Calculated properties

## gas-phase NH3 activation by Ir(CH2CHCH2)(CO)3 through oxidative addition to yield IrH(CH2CHCH2)(NH2)(CO)3
ωB97X-D3(BJ) results
Mayer bond order between the newly bonded Ir and H atoms in the product: 0.83